Calculated properties

* cuprostibite (dicopper antimonide): GGA-PBEsol resistivity times mean free path, ρλ (along c) 12.23 10⁻¹⁶ Ω m²